Computed values

| formula | space group | case | functional | remark | result |
|---|---|---|---|---|---|
| KHBr2 | I4/mcm | - | r²SCAN | - | cell volume per atom 28 Å³ per atom |
| BeHgS2 | I-42d | (110) surface, 7.7 Å film | PBEsol+D3(BJ) | - | calculated direct band gap 2.155 eV |
| Ti6Ir5 | #65 | neutral Ir interstitial (Ir_i), 33-atom simulation cell, Ir-rich chemical potentials | HSE06 | doubtful: it includes the strain energy of another functional's geometry | formation energy E_f -2.5 eV |
| Ag7Cu3 | #38 | - | PET-OMAD-S (machine-learned potential) | - | E_f 0.1 eV atom⁻¹ |
| TiV2Sb | #131 | - | r²SCAN | - | near-Fermi-level density of states (DOS, window half-width ≈ 0.4 eV) 1.143 states/eV per atom |
| 2H-MoS2 | P63/mmc | Pd substituting for Mo, 1 in 18 | rVV10 | - | energy of substitution 4.6 eV |
| ordered Cd0.5Hg0.5Se0.5Te0.5 | #160 | neutral vacancy on the Hg sublattice (V_Hg), supercell size: 28 atoms, reference: pure elements | PET-MAD-S 1.6 (machine-learned potential) | - | formation energy E_f 1.8 eV |
| Mg3TaPd4 | #123 | (110) face, film thickness 8.3 Å | HSE12s | - | work function Φ 4.0 eV |
| Na3LiH4Se4 | P2 | - | PBEsol | - | VRH shear modulus G 3.32 GPa; modulus of elasticity (Hill average) 9.15 GPa; highest Γ-point phonon frequency of the simulation cell 2278 cm^-1; Poisson's ratio ν_H in the Hill approximation 0.379; longitudinal wave velocity of the polycrystalline aggregate 2.643 km/s; polycrystalline transverse sound velocity 1.168 km/s |
| CePd2Si2 | - | thin (100)-oriented layer, around 8 angstroms thick, outermost cerium swapped out for lanthanum | r²SCAN | doubtful | work function Φ 3.9 eV |
| RhNi3 | I4/mmm | (100) surface, 5.3 Å film | HSEsol | doubtful: the cells may be in different spin or electronic states, so their differences needn't come from the stated change | magnetization M 1.0 μB/atom |
| MnSe | I-4m2 | Cu substituting for Mn, 1 in 16 | LDA | doubtful: it includes the strain energy of another functional's geometry | energy of substitution 0.5 eV |
| ScInO3 | #146 | Ge dopant on an In site (Ge_In) (site 1 of 2), 1 in every 8 substituted | PBEsol | - | energy of substitution 1.7 eV |
| Sn4S3SeTe4 | P3m1 | neutral Se-on-S antisite (site 3 of 3), 36-atom cell, from the pure elements | r2SCAN+D3(BJ) | - | formation energy E_f 0.0 eV |
| SrAu2Zn2 | #139 | (100) face, film thickness 8.4 Å | PBEsol+D3(BJ) | doubtful: it includes the strain energy of another functional's geometry | surface energy γ 1.5 J m⁻² |
| β′-MoO3 | - | Se dopant on a Mo site (Se_Mo) (site 2 of 2), 1 in every 8 substituted | LDA | doubtful: it includes the strain energy of another functional's geometry | energy of substitution 9.5 eV |
| BaPbHfNbO6 | #216 | - | HSE06 | doubtful: it includes the strain energy of another functional's geometry | E_f -2.8 eV atom⁻¹ |
| fluorite-type PtAl2 | Fm-3m | Mn substituting for Al, 1 in 16 | r²SCAN | - | energy of substitution 0.9 eV |
| IrO2 | Pa-3 | Cl substituting for O, 1 in 16 | TM | doubtful: it includes the strain energy of another functional's geometry | energy of substitution 2.9 eV |
| InSc3O6 | #8 | Zn dopant on a Sc site (Zn_Sc) (site 1 of 3), 11.1% Zn doping | r²SCAN | - | length of lattice vector a 11.84 Å; lattice parameter b 3.199 Å; c 6.843 Å; ⟨d⟩ from the doped site to its 6 NNs 2.185 Å; atomic volume change ΔΩ/Ω_0 -0.258 % |
| CaSO4 | I41/a | In substituting for Ca, 1 in 8 | PBEsol | - | energy of substitution 6.0 eV |
| MgMoPt6 | P4/mmm | neutral Mo-on-Pt antisite (next to 4 Mg and 8 Pt), 32-atom cell | r²SCAN | - | average displacement of first-nearest-neighbor atoms away from the defect site -0.003 Å; maximum host-atom displacement Δr_max 0.100 Å |
| ordered Ga0.2Al0.8P0.8As0.2 | #82 | Sb dopant on a P site (Sb_P), 1 in every 16 substituted | HSE06 | doubtful: it includes the strain energy of another functional's geometry | energy of substitution 1.2 eV |
| RuPdGeSi | #31 | - | SevenNet-l3i5 (machine-learned potential) | - | VRH shear modulus G 49.99 GPa; modulus of elasticity (Hill average) 135.9 GPa; Poisson's ratio ν_H in the Hill approximation 0.359; longitudinal wave velocity of the polycrystalline aggregate 5.172 km/s; polycrystalline transverse sound velocity 2.426 km/s; Debye temperature from elastic constants 329.2 K |